Computed values

At the scalar-relativistic ωB97M-V level, an isolated system of one neutral yttrium atom and one neutral silver atom (energies in the center-of-mass system, classical scattering by the repulsive branch of the lowest state identified) (remark: not checked against measurements) shows a diffusion cross-section Q⁽¹⁾ at E = 100 eV of 4.80 Å², a diffusion cross-section Q⁽¹⁾ at E = 300 eV of 3.09 Å², a diffusion cross-section Q⁽¹⁾ at E = 1000 eV of 1.78 Å² and a diffusion cross-section Q⁽¹⁾ at E = 3000 eV of 0.942 Å². According to HSE06 on r2SCAN+rVV10 geometries, HfO2 (Pca2₁) doped with Ce at 6.25% of the cation sublattice (Hf30Ce2O64 SQS supercell, one configuration, matched to the polar phase's (001) plane at -2% biaxial strain, own lowest-energy orientation) (remark: not checked against measurements) has an energy above the polar Pca2_1 film of -33.1 meV per formula unit. At the HSE06 on r2SCAN geometries level, InAs (F-43m) with S replacing 3.7% of the As atoms (6.6×10²⁰ cm⁻³) (neutral dopant repeated periodically, cell clamped at the dopant-free r2SCAN+rVV10 lattice, SO coupling ignored) (remark: this method missed its lab check) shows a calculated doping-induced change in the separation of the host-like conduction and valence band edges of -0.088 eV. According to PBE0-D3(BJ)/SMD//B3LYP-D4 with 12 explicit outer waters, the aqueous equilibrium [TiCl(OH)(H2O)4]²⁺ ⇌ [TiOCl(H2O)4]⁺ + H⁺ (remark: the same calculation in ωB97M-V/SMD missed its lab check; the method's mean absolute error on like measurements is 2.2 log units) has an ionisation constant pKa at 25 °C of -3.3. According to DFT-HSE06, a Cu_Ga center in beta-gallium oxide (charge 0, spin 1, on the Ga site with 6 O at a mean 2.00 Å, about Cs symmetry, nucleus: O with 3 Ga at 1.87 to 2.07 Å and 1 Cu at 2.05 Å, 2.05 Å from the atom with the most spin, mean of 2 alike) has a spin-up minus spin-down p occupation in the atom's PAW sphere of 0.106 electrons. According to transition-state theory on r2SCAN+rVV10, the reaction Ru(tmm)(CO)3 → Ru(tmm)(CO)2* + CO (Ru(tmm)(CO)3 = tricarbonyl(trimethylenemethane)ruthenium) at a full inhibitor layer of butanoic acid (bound by nPrCOOH + OH* → C4H7O2* + H2O; 0.7 per nm²) on methyl-functionalized amorphous SiO2 (model of SiOCH) with 2.8 Si-CH3/nm² and 1.4 OH/nm² (in-plane cell area 1.45 nm², pressure of the gas 10 Pa) (remark: not checked against measurements; an unconfirmed saddle; one patch of a glass that a learned potential made; the slab may have a lower form; with estimated vibrations) has an Arrhenius activation energy E_a with the adsorbed state as initial state, T = 250 °C of 1.73 eV, a log10 A (s⁻¹), reaction from the adsorbed state, 250 °C of 13.1, a log10 of the rate constant from the adsorbed state in s⁻¹ at 250 °C of -3.6, a log10 of the reverse rate constant in s⁻¹ at 250 °C of 9.5 and a log10 of the reaction probability per surface collision at 250 °C of -16.8. At the RPBE//rev-vdW-DF2 level, Mo(NH2)I(ad) → Mo(NH)I(ad) + H(ad) on β-Mo2N(001) (Mo/N-terminated) (remark: this method puts whole depositions too far uphill; the program warned about an electronic state) shows an energy of reaction with all species adsorbed separately of 0.06 eV. According to DFT-HSE06, a Fe_i center in zinc blende SiGe in F-43m (chemically ordered alloy, total spin moment of 3 μ_B in the +1 charge state and 2 μ_B in the 0 charge state) (remark: such barriers missed their lab check, and real ones can be far lower) has a classical electron-capture energy barrier from the crossing of the configuration-coordinate curves, initial charge +1 of 0.16 eV, a Marcus barrier for conduction-band electron capture by the +1 charge state of 0.13 eV and a Marcus-theory energy barrier to hole capture, initial charge 0 of 0.73 eV. At the DFT-r2SCAN level, an O atom (bonded to 4 In at 2.19 to 2.30 Å) in non-crystalline In–Ga–Zn oxide with [In]:[Ga]:[Zn] = 10:1:1 (defect-free, melt-quenched sample 3) (remark: such values missed their lab check; a learned potential made the glass) shows a C_Q (e²qQ/h) of ¹⁷O of 2.61 MHz and a η_Q of 0.56. According to r2SCAN+rVV10, Ir_3 on single-layer MoTe2 (no reaction with the surface) (remark: this method missed its lab check; rests on an intact structure that is metastable against reacting with the surface; the flat form isn't level) has an energy of the heaped or upright form less the flat-lying form of -0.26 eV. At the DFT-PBEsol level, tetragonal ZrO2 (P42/nmc) with cation sites 3.12% occupied by Ge and O sites 1.56% vacant, uncompensated (cell and ions relaxed to zero stress, single Zr31GeO63 SQS cell) (remark: the same calculation in r2SCAN+rVV10 missed its lab check) shows a mean static relative permittivity at constant strain of 47.4, a smallest eigenvalue of the static ε_r tensor at zero strain change of 21.0, an ε_2^S (static, ε_1^S ≤ ε_2^S ≤ ε_3^S, principal values) of 59.9 and a maximum principal static dielectric constant, strain-clamped of 61.4. According to transition-state theory on ωB97M-V//r2SCAN+rVV10, the etch step *Al + *OH + HF(g) + NH3(g) → *Al-F + H2O(g) + NH3(g) (HF turning OH into H2O, with NH3 as the proton's relay) on hydroxylated α-Al2O3(0001), with 15.3 bridging OH per nm² (1.37 nm² cell) (remark: not checked against measurements; a lower path may exist; a surface atom is also pulled from its site; the products lie above the transition state) has a common logarithm of the elementary-step rate constant in s⁻¹ at 25 °C, referenced to the adsorbed state of -16.4, a common logarithm of the elementary-step rate constant in s⁻¹ at 250 °C, referenced to the adsorbed state of -4.4 and a common logarithm of the elementary-step rate constant in s⁻¹ at 600 °C, referenced to the adsorbed state of 1.9.